Simulation summary

Compound; System; Theory; Remark; H − H(AbA BcB) [meV per unit cell]; Interlayer spacing d (between the facing atomic planes) [Å]; Potential step (top vacuum minus bottom vacuum) [mV]
bilayer of WSSe (Se-W-S from the bottom) on WSSe (S-W-Se from the bottom) with its upper layer shifted 1/6 of the cell's long diagonal from AbA AbA stacking; under a vertical pressure of 1 GPa, sites lettered from the bottom, anions in capitals, AbA BcB is at 1/3; r2SCAN+rVV10; not checked against measurements; 55.91; 3.508; -8.2